Formula & Case & Functional & Remark & Result \\
\hline
amorphous HfO$_{2}$ film surface with an areal OH density of 6.7/nm² & reaction [C6H6N]* + InMe3 → Me* + [C6H6N]InMe2 (InMe3 = trimethylindium) at a full inhibitor layer of aniline (bound by aniline + OH* → C6H6N* + H2O; 4.2 per nm²), less one molecule per cell,, supercell area of 1.19 nm² & rev-vdW-DF2//r2SCAN+rVV10 & not checked against measurements; one patch of a glass that a learned potential made & energy of the separated products relative to the separated reactants 1.03 eV \\
TiN (100), bare & reaction [C5HF6O2]* + MoO2Cl2 → Cl* + [C5HF6O2]MoO2Cl* at a full inhibitor layer of hexafluoroacetylacetone (enol) (bound by Hhfac → C5HO2F6* + ½ H2; 2.8 per nm²), less one molecule per cell,, supercell area 1.78 nm², p$_{gas}$ = 10 Pa & transition-state theory on rev-vdW-DF2//r2SCAN+rVV10 & not checked against measurements; from a constrained structure, not a true saddle; its electronic state is in doubt; no saddle was found; with estimated vibrations & log10 of the reactive uptake coefficient at 400 °C 0.0 \\
bare W(110) & reaction Hf(NMe2)4 → Hf(NMe2)3* + NMe2* (Hf(NMe2)4 = tetrakis(dimethylamido)hafnium) at a full inhibitor layer of butanethiol (bound by BuSH → C4H9S* + ½ H2; 6.1 per nm²), less one molecule per cell,, 1.48 nm² cell & r2SCAN+rVV10 & not checked against measurements; from a constrained structure, not a true saddle; the reference layer relaxed to a lower form & ΔE‡ relative to the separated reactants 4.89 eV; activation barrier from the adsorbed state 5.55 eV; TS energy on the inhibited surface relative to that on the uninhibited surface, each at its best site 8.47 eV \\
amorphous SiO2 with 4.1 OH per nm² & MoO2Cl2 adsorbed on a full inhibitor layer of (dimethylamino)dimethyl(octyl)silane (bound by SiMe2(nOct)(NMe2) + H* → SiC10H23* + C2H7N; 2.8 per nm²), 1.45 nm² cell & optB88-vdW//r2SCAN+rVV10 & not checked against measurements; one patch of a glass that a learned potential made; the slab has a lower form & ΔE$_{ads}$ for the molecularly adsorbed state (negative = stable) -0.84 eV \\